Simulation summary

When the reactant complex of the gas-phase ligand exchange Ni(CH2CHCH2)Cp + AlI3 → NiCpI + Al(CH2CHCH2)I2 (singlet state) is calculated with ωB97X-D3(BJ), the entropy at 298 K and 1 bar relative to the separated reactants is -169.9 J/(mol K) and the total Hirshfeld charge on the first reactant's atoms is 0.30 e.
We ran DFT-HSE06 on the point defect Mg_C in cubic diamond (C) (minimum-energy configuration at every charge state) and found that its relaxation volume (charge 0) is 10.6 Å³, its slope of the formation energy with tensile biaxial strain in the (001) plane (charge 0, minimum over orientations) is -585 meV/%, its slope of the formation energy with tensile biaxial strain in the (001) plane (charge 0, maximum over orientations) is -529 meV/%, its slope of the formation energy with tensile strain under uniaxial stress along [110] (charge 0, minimum over orientations) is -323 meV/% and its slope of the formation energy with tensile strain under uniaxial stress along [110] (charge 0, maximum over orientations) is -257 meV/%.
When a Ru atom (bonded to 10 C) of intact adsorbed RuCp2 on Ru(0001) with one hcp-bound O atom per four top-layer Ru atoms (2×2 periodicity) (adsorbate coverage of 0.99 per nm²) is calculated with r²SCAN ΔSCF on r²SCAN+rVV10 geometries (remark: not checked against measurements; less sure for a transition metal in a compound), the core-level Ru 3d5/2 binding-energy shift (relative to Ru bonded to 10 C in gaseous RuCp2, after adding the adsorbate-free surface's work function) is -0.32 eV, the initial-state part of the Ru 3d5/2 shift (relative to Ru bonded to 10 C in gaseous RuCp2, after adding the adsorbate-free surface's work function) is 1.42 eV and the final-state (screening) part of the Ru 3d5/2 shift (relative to Ru bonded to 10 C in gaseous RuCp2, after adding the adsorbate-free surface's work function) is -1.74 eV.
We ran PBE0-D3(BJ)//ωB97X-D3(BJ) on the gas-phase electron-impact dissociative ionization e + NbOBr → NbO⁺ + Br + 2e (remark: not checked against measurements) and found that its thermochemical threshold energy at 0 K is 11.08 eV.